formula, space group, case, theory, remark, result
2H-MoTe2 (P63/mmc) with N on 1.56% of the Te sites (4.1×10²⁰ cm⁻³), -, "bulk layered crystal, periodic array of neutral dopants, at the undoped r2SCAN+rVV10 lattice, no spin-orbit coupling", r2SCAN on r2SCAN+rVV10 geometries, not checked against measurements; its carriers are neither clearly free nor bound, calculated E_LUMO − E_HOMO of the doped cell over the sampled k-points 0.126 eV
gas-phase dissociative electron attachment e⁻ + GaMe2(SiCl3) → GaMe2 + SiCl3⁻, -, -, CCSD(T)//ωB97X-D3(BJ), not checked against measurements, thermochemical onset at 0 K 0.26 eV
the gas-phase reaction SnCp2 + H2O → SnCp(OH) + CpH, -, -, transition-state theory on r2SCAN-D4//PBE0-D3(BJ), not checked against measurements; the barrier from the reactants' complex may be much higher, log10 of the reaction frequency per molecule (s⁻¹) in 100 Pa of co-reactant at 200 °C -1.1; log10 of the reaction frequency per molecule (s⁻¹) in 100 Pa of co-reactant at 300 °C -0.6; log10 of the reaction frequency per molecule (s⁻¹) in 100 Pa of co-reactant at 400 °C -0.2
"hydroxylated wurtzite ZnO(0001), with 5.6 bridging OH per nm²", -, "surface O atom (bonded to 3 Zn, and to In of the adsorbate; level with the adsorbate-free surface's top heavy atom) beside the adsorbed product of the step O-H* + InMe2(dmp) → O-InMe(dmp)* + CH4 (dmp = 3-dimethylaminopropyl), coverage 0.92 per nm²", r2SCAN ΔSCF on r2SCAN+rVV10 geometries, "its lab check passed, but had no case like this; the slab has an unscreened polarization field; the slab's own field lowers the top's lines by roughly 0.2 eV against the substrate's; the product may have lower forms", "O 1s core ionization energy (relative to the vacuum level of the surface with no adsorbate, calibrated using one experimental peak) 532.39 eV; O 1s core-level shift with respect to the substrate line -0.89 eV; initial-state component of the O 1s binding energy shift with respect to the substrate line -0.71 eV"
anatase (TiO₂), -, "Ru hopping between interstitial positions, path: the lowest for long-range travel, charge +4", hybrid DFT (HSE06), a rival form or path lies close; not checked against measurements, migration volume (positive if pressure raises the barrier) -1.3 Å3
the reactant complex of the gas-phase protolysis Ga(CH3)3 + PH3 → Ga(CH3)2(PH2) + CH4, -, singlet, PBE0-D3(BJ)//ωB97X-D3(BJ), not checked against measurements, enthalpy change from the free reactants at 298 K -35.4 kJ mol⁻¹
Ge, -, "Te at a substitutional site (TeGe), neutral, 1e20 defects/cm³", PBEsol (partly with r2SCAN force constants) + T-matrix and Boltzmann transport, "the same calculation in r2SCAN missed its lab check; from a small supercell, whose images affect the defect strongly; the host's gap nearly or wholly closes in this functional; the force constants are rough", drop in κ_lat at T = 300 K 32 %; additional thermal resistivity at 300 K 9.5 m K/kW
HfO₂, #29, "F–Ti complex (FO–TiHf), charge 0, spin 1/2, on the O site with 3 Hf at a mean 2.10 Å, about C1 symmetry, nucleus: F with 1 Ti at 2.15 Å and 2 Hf at 2.26 to 2.27 Å, part of the defect, 2.15 Å from the atom with the most spin", hybrid DFT (HSE06), the electron may be partly the host's own, Voronoi atomic spin population ρ 0.015 electrons; p-projected spin magnetization within the atom's PAW sphere 0.001 electrons
TiN, Fm-3m, "Be on Ti's site, rich limits set by the pure elements or spontaneous vacancies, ignoring other compounds", optB86b-vdW on r2SCAN geometries, not checked against measurements, heat of solution of bulk beryllium at the Ti-rich limit 1.72 eV; heat of solution of bulk beryllium at the N-rich limit -0.80 eV
a Ge dangling bond (backed by two Si and one Ge) with added NH2 near the interface of SiO2 on relaxed Si0.5Ge0.5(001), -, 0.9 Å into the Si0.5Ge0.5 from interface 1, hybrid DFT (HSE06), "one site in one model; the site was built around H, so may be tight; a lower structure may be missing; not checked against measurements", "E_bind (>0 = bound) relative to free NH₂•, charge 0 before and after 3.10 eV; binding energy relative to the gas-phase NH₂ radical (positive when bound), Fermi energy at the VBM of Si₀.₅Ge₀.₅ 3.10 eV; energy released on binding a free NH₂ radical, Fermi level at the middle of the Si₀.₅Ge₀.₅ band gap 2.94 eV; NH₂ removal energy to a free NH₂ radical with E_F at the Si₀.₅Ge₀.₅ conduction-band minimum 2.48 eV"
clean Si-Co-Si trilayer-terminated CoSi₂(111), -, "surface Co atom (bonded to 7 Si, and to Br of the adsorbate; 0.5 Å below the adsorbate-free surface's top heavy atom; one of 2 alike) beside intact adsorbed TiBr4, coverage 0.91 per nm²", r2SCAN ΔSCF on r2SCAN+rVV10 geometries, "its lab check passed, but had no case like this; partly dissociated, with a bond stretched by over 18%; its calibration, in a metal, may not carry over; at best metastable, as a reacted form is lower", "Co 2p3/2 binding energy (referenced to the Fermi level, calibrated to one measured line) 778.22 eV"
"Cl-transfer step from adsorbed Al(CH₃)₃Cl to the Rh(100) surface, Al(CH₃)₃Cl* → Al(CH₃)₃* + Cl*", -, -, r2SCAN+rVV10//rev-vdW-DF2, this method puts whole depositions too far uphill, reaction energy with each species adsorbed separately -1.82 eV
α-cristobalite SiO₂(101) with 4.9 NH₂ per 100 Å², -, "etch step (*O)2Si(OH)2 + H2O(g) + H2O(g) → (*O)Si(OH)3 + *OH + H2O(g) (H2O breaking the Si-O back bond, with a second H2O as the proton's relay; once the site has reacted with 1 H2O), 1.63 nm² cell", RPBE//r2SCAN+rVV10, "r2SCAN+rVV10 missed its lab check on barriers; a higher saddle may lie on the way; a lower path may exist; the surface is metastable, as it has a lower form", E_a (from the adsorbed state) 1.34 eV; TS energy relative to isolated reactants 1.03 eV; reverse activation energy relative to the adsorbed products 0.83 eV
the reaction MoOCl4* → MoCl4* + O* on Mo(321) precovered with 7.2 Cl per nm², -, 1.11 nm² cell, harmonic transition-state theory on RPBE//rev-vdW-DF2, "an adsorbed state may be short-lived; it may split as it lands; the layer rearranges into a higher form than its reference, and a lower one may exist; further bonds break past the saddle; the reactant is unbound in this method, so this means little", log₁₀ of the forward rate constant k_f (s⁻¹) at 200 °C 8.7; log₁₀ of the forward rate constant k_f (s⁻¹) at 300 °C 9.4; log₁₀ of the forward rate constant k_f (s⁻¹) at 400 °C 9.9
the reaction IrCl3* → IrCl2* + Cl* on Si-terminated IrSi(011) (axes b < a < c) precovered with 8.3 I per nm², -, 1.57 nm² cell, optB88-vdW//rev-vdW-DF2, "the same calculation in rev-vdW-DF2 missed its lab check on clean surfaces' barriers; the layer rearranges into a higher form than its reference, and a lower one may exist; it may split as it lands; only an estimate, as no saddle converged", forward activation barrier from the adsorbed reactant 0.22 eV
HfSiO₄, #141, "P–Si complex (PSi–SiHf), charge +1, atom: O with 1 P at 1.51 Å and 1 Hf at 2.10 Å, 1.5 Å from the defect", DFT (r2SCAN), -, ground-state Bader charge of O -1.48 e; O Bader charge variation ΔQ with respect to the perfect lattice 0.00 e
1L MoS₂ with a top-layer S vacancy concentration of 1/16, -, "etch step SF4(g) → F (on 3 Mo) + SF3 (near the surface, with no covalent bond to it) (SF4 breaking its S-F bond), 1.40 nm² cell", r2SCAN+rVV10, the path was followed in a higher electronic state, "out-of-plane dipole change per cell with the reaction products still adsorbed (relative to the surface before reaction, positive outwards) -0.39 e Å"
amorphous In-Ga-Zn oxide (In:Ga:Zn = 1:3:2), -, "O atom (bonded to 1 In, 1 Ga and 2 Zn; 3.86 Å from the defect) at interstitial H (charge +1; as a hydroxyl; nearest metals Ga at 2.3 Å, Zn at 2.4 Å, Zn at 2.5 Å, Zn at 2.7 Å and Ga at 2.9 Å)", DFT (r2SCAN), "such values missed their lab check; a learned potential made the glass; includes a lasting rearrangement of the glass; the sign means little, as η is near 1", C_Q (e²qQ/h) of ¹⁷O -2.44 MHz; EFG tensor asymmetry 0.94
vapor-phase protolysis SiH₂(CH₃)(N(CH₃)₂) + H₂ -> SiH₃N(CH₃)₂ + CH₄, -, -, r2SCAN-D4//ωB97X-D3(BJ), -, 298 K reaction enthalpy -8.6 kJ mol⁻¹
"fluorinated monoclinic ZrO2(-111), with 18.0 F per nm²", -, "ligand transfer F* + SiCl4 → Cl* + SiFCl3, which hands Cl to a top Zr atom (originally bonded to 5 F and 3 O; already with 1 Cl in place of as many F), 1.33 nm² cell", HSE06-D3(BJ)//r2SCAN+rVV10, "r2SCAN+rVV10 missed its lab check on barriers; a higher saddle may lie on the way; the product has a lower form; the starting surface has a lower form; the surface is metastable, as it has a lower form", "overall activation energy with desorption included, taken as the largest climb from any state to a later one 1.60 eV"
"dissociation of adsorbed SiH₂I₂ into adsorbed SiHI₂ and H on the F-covered, Si-terminated TaSi₂(101̄2) surface (15.7 F nm⁻²)", -, 1.53 nm² cell, r2SCAN+rVV10//rev-vdW-DF2, the same calculation in rev-vdW-DF2 missed its lab check on clean surfaces' barriers; the surface itself rearranges; it may split as it lands; the layer has a lower arrangement that the search missed; the layer rearranges into a lower form than its reference; the search may have missed a lower arrangement of the layer; may include a further rebuilding of the surface, forward activation barrier from the adsorbed reactant 1.19 eV
ordered In₀.₇₅Al₀.₂₅As, #215, "Au at the In position (AuIn), an ordered alloy", hybrid DFT (HSE06), a charge may not be stable, lowest charge state that is stable -2 e
intermediate IM1 of aqueous-phase Si–N cleavage by H₃PO₄ in the Si3N4 model cluster Si(NH₂)₂(OH)-NHSiH₃, -, "1 further explicit water, etchant at 1 mol/L, associative path; at this point: adduct", ωB97M-V/SMD//B3LYP-D4, -, Si–N(leaving group) Wiberg bond index 0.81; partial charge on the central Si from IAO population analysis 1.80 e; IAO-derived partial atomic charge on the N being displaced -1.18 e
bare β-Ga2O3(010), -, "ordered monolayer of the phosphonic acid C4H11O3P (R-PO(OH)2 → RPO3H* + H*, R = butyl, H* on a surface anion), 4.37 molecules per nm², 3 per cell", rev-vdW-DF2, "protons moved, so the layer isn't quite the equation's product", number of gauche defects in the tails 0 per cell; average number of molecule–surface bonds 1.67 per molecule; average length of the bonds between the molecule's oxygen and surface gallium 1.97 Å